Calculated properties

## m-HfO2 (space group P21/c) with substitutional Al at 6.25% of cation sites and H at 3.12% of anion sites, σ = 0, single SQS configuration, Hf30Al2O62H2
r²SCAN results
mean static permittivity (at fixed strain): 17.3
lowest principal static permittivity (at fixed strain): 14.5
middle principal static permittivity (at fixed strain): 17.7
highest principal static permittivity (at fixed strain): 19.6

## m-Hf0.5Zr0.5O2 (space group P21/c) with substitutional Al at 6.25% of cation sites and F at 3.12% of anion sites, σ = 0, single SQS configuration, Hf15Zr15Al2O62F2
HSE results
mean static permittivity (at fixed strain): 17.9
lowest principal static permittivity (at fixed strain): 15.2
middle principal static permittivity (at fixed strain): 19.1
highest principal static permittivity (at fixed strain): 19.5

## rutile TiO2 with 2 Ti replaced by In and 1 by Mo in a supercell of 16 formula units, lowest-energy ordering found, stress-free lattice, symmetry P1, ideal rutile axes chosen so that a ≤ b, single domain, mechanically clamped response at 0 K
DFT-LDA results
remark: the same calculation in r2SCAN+rVV10 missed its lab check; the rutile cell can't hold a distortion that may lower it; undoped rutile TiO2 comes out much too soft
mean static permittivity: 124
static permittivity along a: 87.3
static permittivity along b: 92.2
static permittivity along c: 193

## rutile TiO2 with 1 Zn for Ti and 1 interstitial Zn in 16 formula units, lowest arrangement found, stress-free, space group Cm, the ideal rutile cell's axes a ≤ b, single domain at 0 K and fixed strain
GGA-PBEsol results
remark: the same calculation in r2SCAN+rVV10 missed its lab check; the rutile cell can't hold a distortion that may lower it; undoped rutile TiO2 comes out much too soft
mean static permittivity: 146
static permittivity along a: 110
static permittivity along b: 138
static permittivity along c: 189